DFT results

rev-vdW-DF2 predicts that P(CH3)2_ads on copper (111) has a net Bader charge on the adsorbate of -0.02 e, a work function change on adsorption (one adsorbate per 0.9 nm²) of -0.85 eV and a highest harmonic wavenumber of the adsorbate of 3010 cm-1.

RPBE on r2SCAN geometries gives vacancy-mediated migration of Ru in zirconium nitride in Fm-3m (Zr-site substitutional–vacancy pair, vacancy also on the Zr site) (remark: the same calculation in r2SCAN missed its lab check; a lower path may be missing) an activation energy of diffusion at a fixed vacancy concentration of 2.32 eV.

r2SCAN+rVV10 predicts that W(CO)6 on β-Si3N4(0001) with surface coverages of 6.0 NH2/nm² and 6.0 NH/nm² (coverage 0.67 × 10¹⁴ cm⁻², molecular state) (remark: at best metastable, as a reacted form is lower in r2SCAN+rVV10) has a deformation energy of the surface of 0.01 eV, a deformation energy of the adsorbate of 0.01 eV, an interaction energy of the deformed adsorbate and surface of -0.45 eV and a nonlocal dispersion term of the adsorption energy of -0.32 eV.

r²SCAN gives a Rh interstitial in wurtzite gallium nitride (overall spin moment 2 μB when the defect charge is +1, 1 μB when it is 0) a mass-weighted displacement ΔQ between the charge states (+1/0) of 11.41 amu^½ Å and a largest displacement of an atom between the charge states (+1/0) of 0.94 Å.